Computed values

According to r²SCAN+rVV10, Sb substituting for Te in Bi2STeCl2 (space group P3m1) (25% Sb) (remark: doubtful: the moment doesn't fit the electron count, so bands are partly filled on this k-mesh) has a calculated widest gap near the Fermi level of 0.702 eV and a calculated gap between filled and empty levels of 0.000 eV.

According to r²SCAN+D3(BJ), In7GaSe4S4 (space group P1) has a calculated widest gap near the Fermi level of 0.706 eV and a calculated gap between filled and empty levels of 0.706 eV.

According to HISS, substitutional bismuth on the silicon site in SiCl2 (space group Pnma) (1 of 8 replaced) (remark: doubtful) has a calculated widest gap near the Fermi level of 2.788 eV, a net spin moment of the cell of 0.000 μB and a largest spin moment on one atom of 0.027 μB.

At the hybrid DFT (HSE06) level, Ba5Bi2O2 (space group P4/mmm) shows a calculated widest gap near the Fermi level of 0.729 eV and a calculated gap between filled and empty levels of 0.729 eV.

At the DFT (LDA) level, a neutral As-on-Sc antisite in YScAs2O8 (space group I-4m2) (48-atom cell) shows a calculated widest gap near the Fermi level of 3.947 eV and a calculated gap between filled and empty levels of 3.947 eV.

At the DD-r²SCANH level, ordered Rb0.75K0.25H (space group Pm-3m) shows a calculated widest gap near the Fermi level of 5.331 eV and a calculated gap between filled and empty levels of 5.331 eV.

At the CAM-B3LYP level, a neutral vacancy on the lead sublattice in K4PbF6 (space group R-3c) (44-atom supercell) (remark: doubtful) shows a calculated widest gap near the Fermi level of 5.208 eV.

Experimentally, undoped Cu2SiS3 (phase not stated) has a band gap of 2.56 eV. According to DFT-PBEsol, substitutional bismuth on the silicon site in Cu2SiS3 (space group Cmc21) (1 of 6 replaced) has a calculated widest gap near the Fermi level of 1.041 eV and a calculated gap between filled and empty levels of 0.000 eV.